Computed values

CoCu₃Al₆ [P3m1], uniaxial [11̄00] strain of -0.5%
functional: MACE-MPA-0 (machine-learned potential)
volume: 14.4 Å³/atom

spinel Y2CdS4 [Fd-3m]
functional: r2SCAN meta-GGA
volume: 25.4 Å³/atom